Calculated properties

compound	space group	system	functional	remark	result
reaction NiCp(NO)(g) + Si2H6(g) → NiSi2(s) + 2 C2H2(g) + CO(g) + 2 H2(g) + NH3(g)	-	-	r²SCAN+rVV10//rev-vdW-DF2	this method missed its lab check, putting depositions too far uphill	electronic reaction energy 0.94 eV; reaction free energy with each gas at 1 bar (200 °C) -1.82 eV; reaction free energy with each gas at 1 bar (300 °C) -2.37 eV; reaction free energy with each gas at 1 bar (400 °C) -2.92 eV
CH2NC* → CH2* + CN* on the N-terminated ε-TaN(10-11) surface	-	-	harmonic transition-state theory on r²SCAN+rVV10//rev-vdW-DF2	the same calculation in rev-vdW-DF2 missed its lab check on barriers	log10 of the forward rate constant in s⁻¹ (200 °C) 4.3; log10 of the forward rate constant in s⁻¹ (300 °C) 5.9; log10 of the forward rate constant in s⁻¹ (400 °C) 7.1; log10 of the backward rate constant in s⁻¹ (300 °C, per site at unit coverages) -4.0
an O vacancy in amorphous InGaZnO4 of low density (4.75 g/cm³)	-	mean over sites	DD-PBE0	a learned potential made the glass; not checked against measurements; in r2SCAN it would probably ionise first at most sites; a larger cell would probably lower r2SCAN's barrier at most sites	lowest single-hop barrier (charge 0, the vacancy moves) 1.74 eV
wurtzite Al0.83Sc0.17N with Ga on 50% of the cation sites	-	stress-free, one quasi-random Ga24Al16Sc8N48 cell, uniform polarization reversal through the layered hexagonal structure	r2SCAN	-	spontaneous polarization (half the charge switched along c) 126.0 μC/cm²
gas-phase reaction LaI3 + NH3 → LaI2(NH2) + HI	-	-	PBE0-D3(BJ)	not checked against measurements	reaction enthalpy at 298 K 108.7 kJ/mol; reaction entropy at 298 K and 1 bar 10 J/(mol K)
bixbyite In2O3(111) fluorinated to 3.4 bridge-bonded F atoms nm⁻²	-	surface In atom (bonded to 5 O; 1.5 Å below the surface's top heavy atom; one of 6 alike)	r²SCAN+rVV10	-	shortest bond length In-O 2.11 Å; longest bond length In-O 2.25 Å
bare W(110) slab	-	(benzene)(1,3-cyclohexadiene)ruthenium adsorbed, A = 1.13 nm² per cell	r²SCAN+rVV10	crowded by its periodic images; the adsorbed molecule has a nearly broken bond	shortest distance from the molecule's Ru to the surface's W 2.36 Å; shortest distance from the molecule's C to the surface's W 2.16 Å; elongation of the molecule's most stretched Ru-C bond on adsorption 125 %; net Bader charge of the adsorbed molecule -2.72 e
GaMe3 adsorbed on amorphous Al2O3 with 7.2 OH per nm²	-	adsorbed as the whole molecule, 0.90 per square nanometre	r²SCAN+rVV10	one small patch, and a learned potential made the glass; the surface is metastable, as it has a lower form; a bond of the surface opens	net Bader charge on the adsorbate -0.04 e; vacuum level shift on adsorption 0.52 eV
GaAs	F-43m, cubic	periodically ordered alloy containing 1 S_As per 8 As lattice sites, modeled as electrically neutral Ga8As7S in a F-43m cell	RPBE	-	mean lattice constant a (of the host's cell) 5.826 Å
Si(100)-(2×1), with one H on each dimer atom	-	surface Si atom (bonded to 2 H and 2 Si; 0.1 Å above the adsorbate-free surface's top heavy atom) beside reacted AlHMe2 (inserted into a surface Si-Si bond), coverage 0.85 per nm²	HSE06 ΔSCF on r²SCAN+rVV10 geometries	its lab check passed, but had no case like this; other products may be lower	core-level Si 2p3/2 binding energy (from the vacuum level of the adsorbate-free surface, calibrated to one measured line) 104.83 eV; core-level Si 2p3/2 binding-energy shift (relative to the substrate's own line) 0.92 eV
CsCl-type NiAl Σ3 (112)[1-10] symmetric tilt boundary with Ag replacing Al	-	solute coverage of 2.49 nm⁻²	r2SCAN	-	shortest Ag-Al distance 2.51 Å; shortest Ag-Ni distance 2.57 Å; Bader charge of the Ag solute -0.65 e; expansion normal to the boundary, relative to the clean one 0.04 Å
the gas-phase dissociative ionization e⁻ + TaCl5 → TaCl4 + Cl⁺ + 2 e⁻	-	-	r²SCAN-D4//ωB97X-D3(BJ)	not checked against measurements	thermochemical threshold energy at 0 K 16.80 eV
gaseous ZnBr	-	name: zinc monobromide	ωB97M-V//ωB97X-D3(BJ)	-	Zn 4s share of the orbital emptied by vertical ionization 61 %; Br 4p share of the orbital emptied by vertical ionization 28 %; share of the orbital emptied by vertical ionization that lies outside the free atoms' occupied shells 10 %; root-mean-square radius of the orbital emptied by vertical ionization 1.9 Å
N_O in amorphous In-Ga-Zn-O (In:Ga:Zn = 1:2:1)	-	O site, first coordination shell in the undefected structure: 3 Ga at 1.88, 1.93, 1.98 Å	r2SCAN	a learned potential made the glass; not checked against measurements, and a related check on crystals missed; one site in one model; includes a lasting rearrangement of the glass	transition level above valence band (+1/-1) 0.78 eV
hydroxylated α-cristobalite SiO2(101) (single silanols, 4.9 OH/nm²)	-	reaction O-SiI3* + H → O-SiI2* + HI (ligand's removal by a hydrogen atom; following O-H* + SiI4 → O-SiI3* + HI; the grafted Si is bonded to one O of the surface), in-plane supercell area of 1.63 nm²	r²SCAN+rVV10	-	change in the cell's outward dipole (after the step, with any gaseous product gone, from the surface before the step) 0.03 e Å
reaction star-C4* → CCC* + C* on Al-terminated θ-CuAl2(001)	-	star-C4: three bare carbon atoms around a fourth	rev-vdW-DF2	this method missed its lab check; the surface itself rearranges	activation barrier from the adsorbed reactant 0.63 eV
W at the coincidence interface of Ir(111) with O-terminated α-quartz SiO2(0001)	-	most stable site, one solute atom per 0.83 nm², matched at 13:4 surface cells, rotated by 13.9°, SiO2 strained by -0.4% and -0.4%	r2SCAN	an idealized interface, with no sites tried inside the SiO2; the partner has distorted	shortest W-O distance from the solute 1.89 Å; Bader charge of the W solute 1.81 e; Voronoi volume of the W solute 13.4 Å³
chlorine-covered silicon (001) 2×1 surface	-	reaction Ge2H6(g) + Cl* → GeH3* + GeH3Cl(g) (exchange with a surface group; the two bonds swap partners) at a surface Ge atom next to Si, A = 2.36 nm² per surface cell	r²SCAN+rVV10	-	zero-point correction to the activation barrier (from the adsorbed state) -0.03 eV; zero-point correction to the transition-state energy (relative to the separated reactants) -0.01 eV; zero-point correction to the adsorption energy before reaction 0.01 eV; zero-point correction to the reaction energy (from the separated reactants to the separated products) 0.02 eV
Rh(111) (clean surface)	-	surface Rh atom (bonded to 9 Rh, and to Mo of the adsorbate; 0.1 Å below the adsorbate-free surface's top heavy atom) beside the adsorbed product of the step MoCl5 → MoCl4* + Cl*, θ = 1.01 nm⁻²	r²SCAN+rVV10	the product may have lower forms	shortest bond length Rh-Rh 2.58 Å; longest bond length Rh-Rh 2.74 Å; bond length Rh-Mo (to the adsorbate) 2.30 Å
vacant O site in amorphous In–Ga–Zn oxide (In:Ga:Zn = 1:1:4)	-	sample #5, 156 atoms	HISS + transition-state theory with r²SCAN prefactors	a learned potential made the glass; not checked against measurements; the highest saddle's energy is only estimated; corrected for the glass's own relaxation	log10 of the defect's diffusivity in cm²/s (at 100 °C, Fermi level at the conduction band minimum, with trapping at charge 0) -24.0; log10 of the defect's diffusivity in cm²/s (at 200 °C, Fermi level at the conduction band minimum, with trapping at charge 0) -19.0; log10 of the defect's diffusivity in cm²/s (at 300 °C, Fermi level at the conduction band minimum, with trapping at charge 0) -15.8; log10 of the defect's diffusivity in cm²/s (at 400 °C, Fermi level at the conduction band minimum, with trapping at charge 0) -13.6
Bi_6/h-BN monolayer	-	most stable configuration found, no reaction with the surface	r²SCAN+rVV10	this method missed its lab check	binding energy per atom against isolated adatoms (positive if bound) 1.87 eV; binding energy per atom against free atoms (positive if bound) 2.05 eV; energy to split into adsorbed clusters of 4 and 2 atoms 1.35 eV; energy to split into adsorbed clusters of 3 and 3 atoms 2.50 eV
V–Hf pair (neutral atoms, isolated)	-	lowest state found, impact parameter b = 0, vs. Ecm	scalar-relativistic MP2	not checked against measurements; lacks spin-orbit coupling, which matters here; less sure, as one determinant describes the pair poorly; far from CCSD(T), as second order isn't enough	distance of closest approach (at 1 eV) 1.531 Å; distance of closest approach (at 3 eV) 1.503 Å
scission of chemisorbed RuCl(CO)2 into adsorbed RuCl(CO) and adsorbed CO on CsCl-type RuSi(110) with Ru/Si termination	-	-	harmonic transition-state theory on r²SCAN+rVV10//rev-vdW-DF2	the same calculation in rev-vdW-DF2 missed its lab check on barriers	log10 of the forward rate constant in s⁻¹ (200 °C) 3.1; log10 of the forward rate constant in s⁻¹ (300 °C) 4.7; log10 of the forward rate constant in s⁻¹ (400 °C) 5.9; log10 of the backward rate constant in s⁻¹ (300 °C, per site at unit coverages) 3.2
Cu	Fm-3m, cubic	H atoms randomly occupying interstitial sites, defect-to-lattice-site ratio 5.8:100	PBEsol	-	shortest distance from H to the nearest H 2.57 Å; shortest distance from H to the nearest Cu 1.78 Å; shortest distance from Cu to the nearest Cu 2.47 Å
[IrCl6]³⁻(aq)	-	oct., spin mult. 1	B3LYP-D4/C-PCM with no outer waters	-	zero-point energy 16.9 kJ/mol; harmonic wavenumber of the symmetric stretch of the bonds to Ir 285 cm-1; coordination number of Ir 6
[MoOF3(OH)(H2O)](aq)	-	oct., spin mult. 1	B3LYP-D4/C-PCM with 12 explicit outer waters	a species often fell apart among outer waters	mean bond length from Mo to F 1.904 Å; mean bond length from Mo to oxo 1.674 Å; mean bond length from Mo to hydroxide 1.825 Å; mean bond length from Mo to water 2.314 Å; number of hydrogen bonds donated to the outer waters 3; number of hydrogen bonds accepted from the outer waters 2
conversion of CoCl2* + Al* to AlCl* + CoCl* over CoAl(110) with a mixed Al–Co termination	-	-	RPBE//rev-vdW-DF2	this method puts whole depositions too far uphill; the program warned about an electronic state	reaction energy (each species adsorbed separately) -1.73 eV
B-Nb2O5	C2/c	interstitial Na, with the pure elements as reservoirs	rev-vdW-DF2 with HSE06 band edges	a lower state may be missing; not checked against measurements	formation energy with Fermi level in mid gap -2.08 eV; most stable charge with Fermi level in mid gap 1 e
SiH3Cl on the Si/Ti-terminated C54 TiSi2(131) surface (a < b < c setting)	-	-	rev-vdW-DF2	this method missed its lab check on binding energies; some starts fell apart, so it may be short-lived	harmonic free energy of adsorption at 10 Pa (200 °C) -0.38 eV; harmonic free energy of adsorption at 10 Pa (300 °C) -0.14 eV; harmonic free energy of adsorption at 10 Pa (400 °C) 0.11 eV
4H-SiC	P63mc, hexagonal	sodium replacing silicon, at the 2a Wyckoff position, CN = 4 (C), d_avg = 1.88 Å, Δμi = 0 for all exchanged species, referenced to the pure elements	HSE06	not checked against measurements	formation energy with Fermi level at valence band top (charge -3) 12.96 eV
anatase cell of 8 TiO2 units with 1 of its titanium atoms replaced by tin	-	sp. gr. P-42m, zero applied stress	r²SCAN+rVV10	not checked against measurements	mean bond length of Ti 1.949 Å; effective coordination number of Ti 5.9; mean bond length of Sn 2.032 Å; effective coordination number of Sn 6
hydrogenated amorphous silicon nitride (SiN:H) with 20% H (modelled as Si44N62H26)	-	reaction Si-N + H2O → Si-OH + H-N of one molecule with one Si-N bond, at one 1.79 Å bond picked for a low transition state and for a low product, with the attacked Si bonded to 1 H and 3 N, and the leaving N to 1 H and 2 Si at angles of 109° and 136° to the bond, before the molecule comes	r²SCAN+rVV10	the glass is a bond-switching model	Bader charge of the attacked Si 3.00 e; Bader charge of the leaving N -1.95 e